First-principles data

zircon (ZrSiO4), Y–vacancy defect pair (Y_Zr–V_O), charge 0, spin 1/2, about Cs symmetry, nucleus: O with 1 Si at 1.63 Å and 2 Zr at 2.13 to 2.32 Å, 3.31 Å from the atom with the most spin, mean of 2 alike | DFT-HSE06 (remark: this charge is never the stable one) | ¹⁷O hyperfine coupling (Axx + Ayy + Azz)/3: -3.38 MHz | axial component of the ¹⁷O hyperfine tensor, (A∥ − A_iso)/2: -1.59 MHz | atomic spin population (Voronoi partitioning): 0.019 electrons | PAW-sphere p spin population of the atom: 0.006 electrons